Calculated properties

compound  symmetry  case  theory  V/N [Å3/atom]
Hf1 N6 Ta2 Zr3  P-6m2  -  HISS  11.2
Mo1 O8 Pb1 Sr1 W1  I-4  -  r²SCAN  14.8
Mo1 Se4 W1  Cm  at 4 GPa  r²SCAN+D3(BJ)  19.1
Sr3ZnCuO5  Imm2  -  HSE06  14.2
Ga1 H1 Li1  R-3m  -  PBEsol  13.8
rock-salt SnP  Fm-3m  -  HSE06  21.2
W3Zn2CdIn6  Fmmm  -  PBEsol  18.1
Hf1 Ni2 P2  I4/mmm  -  BEEF-vdW  13.0